When Pt(MeCp)Me3 adsorbed on fluorinated bixbyite In2O3(111), with 3.4 bridging F per nm² (coverage 0.56 per nm², intact) is calculated with r2SCAN+rVV10, the minimum nonbonded C(ads)···In(surf) distance is 3.02 Å, the largest change in Pt–C bond distance upon adsorption is 0.067 Å and the largest change in C–C bond distance upon adsorption is 0.012 Å.